{"formula": "HfZrO4", "sg": "Pc", "case": "N on O's site next to Sr on Hf's site, polar orthorhombic phase, Hf and Zr in alternate (001) planes, charge 0, spin 1/2, on the O site with 2 Hf and 1 Zr at a mean 2.11 Å, about C1 symmetry, nucleus: O with 2 Zr at 2.06 to 2.18 Å and 1 Hf at 2.13 Å, 2.68 Å from the atom with the most spin", "xc": "HSE06 hybrid DFT", "p-orbital spin population in the atom's PAW sphere [electrons]": 0.023}
{"formula": "HfO2", "sg": "Pca21", "case": "C_O-Ti_Hf, charge -1, spin 1/2, on the O site with 3 Hf at a mean 2.10 Å, about C1 symmetry, nucleus: O with 3 Hf at 2.04 to 2.13 Å, 2.92 Å from the atom with the most spin", "xc": "HSE06 hybrid DFT", "remark": "this charge is never the stable one; the electron may be partly the host's own", "p-orbital spin population in the atom's PAW sphere [electrons]": 0.011}
{"formula": "β-Ga2O3", "sg": "C2/m", "case": "Zn_Ga-H_i, charge +1, spin 1/2, on the Ga site with 4 O at a mean 1.84 Å, about C1 symmetry, nucleus: O with 3 Ga at 1.86 to 2.01 Å, 2.43 Å from the atom with the most spin", "xc": "HSE06 hybrid DFT", "p-orbital spin population in the atom's PAW sphere [electrons]": 0.179}
{"formula": "HfSiO4", "sg": "I41/amd", "case": "Al on Si's site next to Si on Hf's site, charge 0, spin 1/2, about C1 symmetry, nucleus: O with 2 Si at 1.64 to 1.93 Å and 1 Hf at 2.19 Å, 2.48 Å from the atom with the most spin", "xc": "HSE06 hybrid DFT", "remark": "a lower, rearranged state exists", "p-orbital spin population in the atom's PAW sphere [electrons]": 0.012}
{"formula": "monoclinic ZrO2", "case": "Hf_Zr-La_Zr, charge 0, spin 1/2, about C1 symmetry, nucleus: O with 1 Hf at 2.04 Å, 1 O at 2.11 Å, 1 Zr at 2.12 Å and 1 La at 2.38 Å, with the most spin", "xc": "HSE06 hybrid DFT", "remark": "a lower, rearranged state exists", "p-orbital spin population in the atom's PAW sphere [electrons]": 0.415}
{"formula": "alpha-quartz SiO2", "sg": "P3221", "case": "Ge on Si's site next to Mg on Si's site, charge -1, spin 1/2, about C1 symmetry, nucleus: O with 1 Si at 1.61 Å and 1 Mg at 1.92 Å, 2.57 Å from the atom with the most spin", "xc": "HSE06 hybrid DFT", "remark": "HSE06, which gave the structure, may spread the hole too far", "p-orbital spin population in the atom's PAW sphere [electrons]": 0.324}
{"formula": "wurtzite GaN", "sg": "P63mc", "case": "Zn_Ga-Va_Ga, charge -1, spin 3/2, about C1 symmetry, nucleus: N with 3 Ga at 1.93 Å, 3.6 Å from the atom with the most spin", "xc": "HSE06 hybrid DFT", "p-orbital spin population in the atom's PAW sphere [electrons]": 0.530}
{"formula": "θ-Al2O3", "sg": "C2/m", "case": "F_O-Mg_Al, charge +1, spin 1/2, on the O site with 3 Al at a mean 1.83 Å and the Al site with 6 O at a mean 1.93 Å, about C1 symmetry, nucleus: O with 3 Al at 1.76 to 1.89 Å, 2.95 Å from the atom with the most spin", "xc": "HSE06 hybrid DFT", "remark": "HSE06, which gave the structure, may spread the hole too far", "p-orbital spin population in the atom's PAW sphere [electrons]": 0.033}
{"formula": "rutile GeO2", "case": "Ag_Ge, charge -1, spin 1, about D2h symmetry, nucleus: O with 3 Ge at 1.86 to 1.90 Å, 4.38 Å from the atom with the most spin, mean of 2 alike", "xc": "HSE06 hybrid DFT", "p-orbital spin population in the atom's PAW sphere [electrons]": 0.012}